Computed values

Q: What does PBEsol ΔSCF on r2SCAN+rVV10 geometries give for an N atom (bonded to 2 N, and to Hf of the surface) of intact adsorbed benzotriazole on hydroxylated (-111) surface of monoclinic HfO2 with 2.3 terminal and 2.3 bridging OH groups per nm² (areal coverage of 0.76 per square nanometer) (remark: its lab check passed, but had no case like this)?
A: The core-level N 1s binding energy (from the vacuum level of the adsorbate-free surface, calibrated to one measured line) is 406.09 eV.

Q: What does HSE06 ΔSCF on r2SCAN+rVV10 geometries give for an N atom (in C6H18N3Sn; bonded to 2 C and Sn) of the adsorbed product of the step O-H* + Sn(NMe2)4 → O-Sn(NMe2)3* + HNMe2 on α-cristobalite SiO2(101) with 4.9 single silanols per nm² (coverage 0.61 per nm²) (remark: its lab check passed, but had no case like this; the product may have lower forms)?
A: The core-level N 1s binding energy (from the vacuum level of the adsorbate-free surface, calibrated to one measured line) is 404.28 eV.

Task: estimate the r2SCAN ΔSCF on r2SCAN+rVV10 geometries result for a surface N atom (bonded to H and Si, and to Mo of the adsorbate; donating an H bond to N; level with the adsorbate-free surface's top heavy atom) beside the adsorbed product of the step N-H* + Mo(NtBu)2(NMe2)2 → N-Mo(NtBu)2(NMe2)* + HNMe2 on β-Si3N4(0001) (6.0 NH2/nm², 6.0 NH/nm²) (areal coverage of 0.67 per square nanometer) (remark: its lab check passed, but had no case like this; the product may have lower forms).
Answer: core-level N 1s binding energy (from the vacuum level of the adsorbate-free surface, calibrated to one measured line) 400.84 eV, core-level N 1s binding-energy shift (relative to the substrate's own line) 0.42 eV, initial-state part of the N 1s shift (relative to the substrate's own line) 0.70 eV and final-state (screening) part of the N 1s shift (relative to the substrate's own line) -0.28 eV

Task: estimate the r2SCAN ΔSCF on r2SCAN+rVV10 geometries result for an N atom (bonded to 2 H, and to Ti of the surface) of intact adsorbed NH2 on TiN(100) (clean surface) (areal coverage of 0.86 per square nanometer) (remark: its lab check passed, but had no case like this; the hole is probably overscreened in this small cell).
Answer: core-level N 1s binding energy (from the Fermi level, calibrated to one measured line) 397.68 eV, core-level N 1s binding-energy shift (relative to the substrate's own line) 0.46 eV and final-state (screening) part of the N 1s shift (relative to the substrate's own line) 1.33 eV

Q: What does RPBE ΔSCF on r2SCAN+rVV10 geometries give for an N atom (in C6H18HfN3; bonded to 2 C and Hf, and to Ru of the surface) of the adsorbed product of the step Hf(NMe2)4 → Hf(NMe2)3* + NMe2* on O-precovered Ru(0001) (0.25 ML, hcp sites, 2×2) (areal coverage of 0.99 per square nanometer) (remark: its lab check passed, but had no case like this; the product may have lower forms)?
A: The core-level N 1s binding energy (from the Fermi level, calibrated to one measured line) is 398.25 eV.

Q: What does r2SCAN ΔSCF on r2SCAN+rVV10 geometries give for an N atom (bonded to 2 C and Hf, and to Ti of the surface; one of 2 alike) of intact adsorbed HfCp(NMe2)3 on clean C54-TiSi2(001) (areal coverage of 0.64 per square nanometer) (remark: its lab check passed, but had no case like this; the thin slab distorts; the surface is metastable, as it has a lower form; partly dissociated, with a bond stretched by over 18%)?
A: The core-level N 1s binding energy (from the Fermi level, calibrated to one measured line) is 398.48 eV.

Task: estimate the r2SCAN ΔSCF on r2SCAN+rVV10 geometries result for an N atom (bonded to 2 C and Zr) of intact adsorbed Zr(NMe2)4 on adsorbate-free Mo(110) (areal coverage of 0.89 per square nanometer) (remark: its lab check passed, but had no case like this; the hole is probably overscreened in this small cell; a charge-transfer final state, so the main line may lie higher).
Answer: core-level N 1s binding energy (from the Fermi level, calibrated to one measured line) 398.22 eV

Q: What does PBEsol ΔSCF on r2SCAN+rVV10 geometries give for an N atom (bonded to 2 C, and to Ir of the surface) of intact adsorbed pyridine on adsorbate-free Ir(111) (areal coverage of 0.98 per square nanometer) (remark: its lab check passed, but had no case like this)?
A: The core-level N 1s binding energy (from the Fermi level, calibrated to one measured line) is 397.91 eV.

Q: What does PBEsol ΔSCF on r2SCAN+rVV10 geometries give for a surface N atom (bonded to H and 3 Al; 0.1 Å above the adsorbate-free surface's top heavy atom) beside reacted acetylacetone (enol) (split into C5H7O2 (on Al and N) and H (on N)) on bare AlN(10-10) (coverage 1.08 per nm²) (remark: its lab check passed, but had no case like this; other products may be lower)?
A: The core-level N 1s binding energy (from the vacuum level of the adsorbate-free surface, calibrated to one measured line) is 402.48 eV and the core-level N 1s binding-energy shift (relative to the substrate's own line) is 1.12 eV.

Q: What does PBEsol ΔSCF on r2SCAN+rVV10 geometries give for an N atom (bonded to 3 Si; accepting an H bond from O) of intact adsorbed trisilylamine on a-InGaZnO4 (6.9 OH/nm²) (areal coverage of 0.86 per square nanometer) (remark: its lab check passed, but had no case like this; one small patch, and a learned potential made the glass; the surface is metastable, as it has a lower form; at best metastable, as a reacted form is lower)?
A: The core-level N 1s binding energy (from the vacuum level of the adsorbate-free surface, calibrated to one measured line) is 402.28 eV.

Task: estimate the r2SCAN ΔSCF on HSE06 geometries result for an added N atom (bonded to 1 H at 1.02 Å, 1 Ga at 1.91 Å, 1 Zn at 2.02 Å and 1 Hf at 2.16 Å; 0.7 Å into the amorphous InGaZn4O7 from the interface) at an O vacancy with added NH (charge 0; 1.2 Å into the amorphous InGaZn4O7 from the interface) in a stack of amorphous HfO2/amorphous InGaZn4O7 heterostructure (remark: atoms' shifts narrowly missed their lab check; one small model of the interface).
Answer: core-level N 1s binding energy (from the valence band maximum of amorphous InGaZn4O7, calibrated to one measured line) 395.54 eV

Task: estimate the PBEsol ΔSCF on r2SCAN+rVV10 geometries result for an N atom (bonded to 2 H and C, and to Zr of the surface; donating an H bond to O) of intact adsorbed aniline on clean m-ZrO2(-111) (areal coverage of 0.75 per square nanometer) (remark: its lab check passed, but had no case like this).
Answer: core-level N 1s binding energy (from the vacuum level of the adsorbate-free surface, calibrated to one measured line) 405.27 eV